First-principles data

one-shot HSE06 on r2SCAN+rVV10 orbitals and geometries run on a free-standing (111) film of 5 cation layers cut from polar orthorhombic (Pca21) ZrO2, polar axis c, with 1 × (O replaced by 2 F) on each face per 46 Å² cell (remark: not checked against measurements; includes the effect of the field from its faces' net charge; it may have no barrier to the lower form; only metastable) finished: excess energy normalised to surface area, averaged over both sides, taking the crystal and free HF and H₂O at 0 K as zero = 0.453 J/m², energy measured from bulk monoclinic (P21/c) and reservoirs of free HF and H₂O at 0 K = 191.8 meV per cation, E(products) − E(reactants) per O replaced by 2 F when the clean slab reacts with HF and liberates H₂O = -2.262 eV
PBEsol on r2SCAN+rVV10 geometries run on a free-standing (111) film of 5 cation layers cut from polar orthorhombic (Pca21) HfO2, polar axis c, in-plane lattice relaxed, with areas as cut, bare (remark: not checked against measurements; includes the effect of the field from its faces' net charge) finished: surface excess energy per unit area relative to the parent crystal, averaged over both sides = 1.390 J/m², energy measured from that of the bulk P21/c monoclinic structure = 449.7 meV per cation